* CoCuLaSi2 in P4/nmm, tetragonal: OFR2 D(E) averaged from about 0.4 eV below to about 0.4 eV above EF 0.650 states/eV per atom